Simulation summary

| Formula | Symmetry | Case | Method | Result |
|---|---|---|---|---|
| trigonal VPt₄Si₅ | P3m1, no. 156 | biaxially strained by +1.6% in the (0001) plane | PET-OMat-S (machine-learned potential) | energy relative to the unstrained cell 6.483 meV/atom; mean in-plane stress, positive in tension 3.823 GPa |
| triclinic C₄H₅F₃O₃ | P-1, no. 2 | at 6 GPa | HSE06+D3 | volume 7.8 Å³ per atom |
| triclinic C₁₀H₈Br₂Cl₂Sb₂Pt | P-1, no. 2 | - | r2SCAN+D3(BJ) | volume 14.5 Å³ per atom |
| monoclinic Y₂ScAlO₆ | C2/m, no. 12 | - | HSE06 | formation energy -3.54 eV per atom |